Compound  Space group  Case  Method  Remark  Workfunction [eV]
HfInIr2  I4/mmm  (100)-oriented surface, t_film = 8.6 Å  HSE06  -  4.2
RhSi2Ti2  P4/mbm  (100)-oriented surface, t_film = 12.2 Å  optB86b-vdW  -  4.3
CaGeNi  P4/nmm  (100)-oriented surface, t_film = 6.2 Å  HSE06  -  3.2
AlLaZn  C2/m  (110)-oriented surface, t_film = 15.8 Å  r2SCAN+SOC  -  3.1
CNbSnV  P-6m2  (11-20)-oriented surface, t_film = 7.9 Å  r2SCAN  -  4.0
Ca3Ga4Si2  C2/m  (001)-oriented surface, t_film = 16.5 Å  r2SCAN+D3(BJ)-ATM  -  3.8
Al2PAs  R-3m  (11-20) surface, 9.0 Å film  PBEsol  -  4.7
GaTiZn  -  slab cut parallel to the (11-20) plane, ca. 8 Å thick  r2SCAN-L  -  4.5
InMgZr2  I4/mmm  (100)-oriented surface, t_film = 6.5 Å  HSE06  -  3.7
AgMg4PdPt2  R-3m  (11-20)-oriented surface, t_film = 6.7 Å  PBEsol  -  4.2
Ir2SiZr  Cmcm  (001)-oriented surface, t_film = 13.8 Å  PBEsol  -  4.6
AgCu5Ni  R3m  (11-20)-oriented surface, t_film = 6.5 Å  r2SCAN+rVV10  -  4.4
Mg4RhSc5  P4/mmm  (101)-oriented surface, t_film = 9.6 Å  MGGAC  -  3.5
VPt2S4Te2  C2/m  sheet, 2 layers  LDA  doubtful: the cells may differ in a second way, such as a distortion that only some of them made, so their differences needn't come from the stated change  5.0
BaIr  P63/mmc  (11-20)-oriented surface, t_film = 10.9 Å  vdW-DF3-opt2  -  2.6
GeAsSe  -  Si substituting for As in a sheet, 1 in 12  LDA  -  5.1